DFT results

V_O in a-In-Ga-Zn-O (In:Ga:Zn = 3:1:2), structure 2, 168 atoms per cell, EF = EC, μ = ½E(O2); HSE06 (relaxed in HSE06) (remark: a learned potential made the glass; not checked against measurements); lowest formation energy plus long-range migration barrier (charge +2) 2.99 eV
an O vacancy in amorphous In-Ga-Zn oxide (In:Ga:Zn = 2:1:3), 162-atom sample no. 6, Fermi level at the conduction band minimum, against ½O2; HISS (remark: a learned potential made the glass; not checked against measurements; the highest saddle's energy is only estimated); lowest formation energy plus long-range migration barrier (charge +2) 4.06 eV
an O vacancy in amorphous In-Zn oxide (In:Zn = 1:5), 150-atom sample no. 2, Fermi level at the conduction band minimum, against ½O2; HSE (remark: a learned potential made the glass; not checked against measurements; a lower path may be missing); lowest formation energy plus long-range migration barrier (charge +2) 3.19 eV
hydrogen interstitial defect in a-In-Zn-O, In/Zn = 1/3, structure 3, 153 atoms per cell, EF = EC, μ = ½E(H2); HISS (remark: a learned potential made the glass; the activation energy is too high, to judge by measurements); lowest formation energy plus long-range migration barrier (charge +1) 0.14 eV
hydrogen interstitial defect in a-Ga-Zn-O, Ga/Zn = 5/1, structure 3, 174 atoms per cell, EF = EC, μ = ½E(H2); r²SCAN (remark: a learned potential made the glass; the activation energy is too high, to judge by measurements); lowest formation energy plus long-range migration barrier (charge +1) 0.84 eV
interstitial H in amorphous InGaZnO4, 168-atom sample no. 7, Fermi level at the conduction band minimum, against ½H2; HISS (remark: a learned potential made the glass; the activation energy is too high, to judge by measurements); lowest formation energy plus long-range migration barrier (charge +1) 0.45 eV
hydrogen interstitial defect in a-In-Ga-O, In/Ga = 1/1, mean across samples, EF at CBM, reservoir ½H2; HSE (remark: a learned potential made the glass; the activation energy is too high, to judge by measurements); lowest formation energy plus long-range migration barrier (charge +1) 0.36 eV
interstitial hydrogen in amorphous indium gallium zinc oxide (In:Ga:Zn = 3:1:1), structure 7, 168 atoms per cell, EF = EC, μ = ½E(H2); r²SCAN (remark: a learned potential made the glass; the activation energy is too high, to judge by measurements); lowest formation energy plus long-range migration barrier (charge +1) -0.28 eV